DFT results

the aqueous cleavage of the Si-N bond of Si(CH3)3-NHSiH3 (a cluster model of SiCN) by HF2⁻, 3 further explicit waters, etchant at 1 mol/L, associative path
functional: r2SCAN-D4/SMD//B3LYP-D4
remark: this method missed its lab check; ωB97M-V's Si-N barriers are far below those from measured etch rates
Gibbs energy barrier at 25 °C (largest rise from the reactants or any minimum reached first): 76.4 kJ/mol
log10 of the Eyring rate per bond in s⁻¹ (25 °C, 1 mol/L of etchant): -0.6